trigonal Ni2Al3 in P-3m1, I_i, minimum-energy configuration, I_Al plus kicked-out Al, I coordination 6 Ni + 6 Al, off-lattice host Al by r2SCAN -> QTAIM atomic charge q(I) -0.40 e, volume of the I atom's Bader basin 22.2 Å³
ZnO(10-10) (wurtzite, clean surface), I atom (bonded to 2 Zn of the surface) of reacted SiH2I2 (split into H2ISi (on O and Zn) and I (on Zn)), adsorbed at an areal density of 0.75/nm² by r2SCAN on r2SCAN+rVV10 geometries (remark: other products may be lower) -> atoms-in-molecules (AIM) charge on I in the ground state -0.43 e, Bader charge on I in the core-hole state, including the charge of the hole 0.15 e, ΔN_Bader of the adsorbate (core-hole state minus ground state, overestimates charge transfer) 0.36